First-principles data

Formula & Space group & Theory & Mean free path of conduction electrons at 300 K limited by lattice vibrations alone [nm] & Phonon-limited electrical resistivity at 300 K [uOhm cm] \\
\hline
FePt$_{8}$ & I4/mmm, No. 139 & phonons alone in PBEsol, with the spins held in order, at 300 K & 9.5 & 9.23 \\